{"formula": "ZrCoSi", "sg": "Pnma", "xc": "DFT-r2SCAN", "−ΔE for reaction with Mg(s) [eV per Mg atom]": 0.00, "first-step mass gain due to Mg uptake [%]": 0.0}
{"formula": "Nb/InP(110) Schottky junction", "xc": "r²SCAN with HSE06 band edges", "remark": "this method failed a lab check: a barrier's change between two contacts on one III–V crystal; this method failed a lab check: a barrier's change between two nitrides or other such compounds on Si or Ge", "n-type barrier height [eV]": 0.436, "p-type barrier height [eV]": 0.900}
{"formula": "Te2SO7(010) [Pmn2_1] covered by SiC(110) [F-43m]", "xc": "r²SCAN+rVV10", "W_sep [J/m²]": 0.368, "smallest cross-interface atomic separation [Å]": 1.73, "interface dipole [eV]": -0.0231}
{"formula": "SmSI(0001) [R-3m] covered by BaMg2P2(0001) [P-3m1]", "xc": "r²SCAN+rVV10", "W_sep [J/m²]": 0.275, "smallest cross-interface atomic separation [Å]": 3.08, "interface dipole [eV]": 0.537}